Simulation summary

V_O in a-InGaZnO₄ (cooling rate 270 K/ps), mean across sites | HSE06 (remark: a learned potential made the glass; probably too shallow; leaves out levels buried in the valence band, so may be too shallow; some of its traps are shallow in r2SCAN, and may ionise in a larger cell) | occupied defect-state KS energy minus CBM energy, charge 0 -1.39 eV
an adlayer of N(CH3)2 on Al/Ir-terminated IrAl(110), 1.02 nm² cell | rev-vdW-DF2 | work function at a coverage of 3.9 per nm² 3.41 eV | average net Bader charge on each adsorbate at 3.9 nm^-2 -0.63 e | work function at a coverage of 4.9 per nm² 3.69 eV | average net Bader charge on each adsorbate at 4.9 nm^-2 -0.58 e | work function at a coverage of 5.9 per nm² 3.72 eV | average net Bader charge on each adsorbate at 5.9 nm^-2 -0.63 e
gas-phase dissociative electron attachment e⁻ + AsH2(OMe) → AsH(OMe) + H⁻ | PBE0-D3(BJ)//ωB97X-D3(BJ) (remark: not checked against measurements) | 0 K thermochemical limit for the reaction 2.28 eV
hexagonal MoP | optB88-vdW//rev-vdW-DF2 (remark: not checked against measurements) | ΔH_f (from solid Mo and black phosphorus) -0.64 eV per atom
reaction Ru(cymene)* → Ru* + cymene* on Ru(0001), cymene: p-cymene | rev-vdW-DF2 (remark: the saddle has no imaginary mode on a rigid slab) | d_TS(Ru-C), breaking bond 2.41 Å | net charge on the adsorbate at the saddle point (Bader partitioning) -0.40 e | ZPE(TS) − ZPE(reactant state) -0.16 eV
substitutional defect Br_Se in an unsupported 1T-HfSe₂ sheet one monolayer thick | r²SCAN+rVV10 (remark: depends on the cell's size; a lower bound, as the guest's own compounds aren't counted; not checked against measurements) | formation energy of the neutral defect (Hf-rich, Br from solid Br) -2.08 eV | formation energy of the neutral defect (Se-rich, Br from solid Br) 0.13 eV
benzotriazole adsorbed on bare CoSi2(111), ending in a Si-Co-Si trilayer, molecularly adsorbed at 0.91 per nm² | rev-vdW-DF2 (remark: not checked against measurements) | ΔE_ads (negative means binding) -1.24 eV
TiN(111), with a full layer of O in the places of the next N, and H on one O in three versus methylated amorphous SiO2 (a model of SiOCH), with 2.8 Si-CH3 and 1.4 OH per nm², initial uptake of bis(ethylcyclopentadienyl)ruthenium after the inhibitor (dimethylamino)trimethylsilane (100 Pa; a full layer wherever it stays), precursor at 10 Pa | transition-state theory on optB88-vdW//r²SCAN+rVV10 (no better than guessing on published processes) (remark: r2SCAN+rVV10 missed its lab check on sticking probabilities; first steps on ideal surfaces, not a film's selectivity; one patch of a glass that a learned potential made; the slab may have a lower form; this approach missed its lab check on selectivity; uptake on oxidised TiN is rough) | decimal log of the ratio of uptake rates on oxidized TiN and on SiOCH at 250 °C 8.9 | decimal log of the ratio of uptake rates on oxidized TiN and on SiOCH at 350 °C 6.8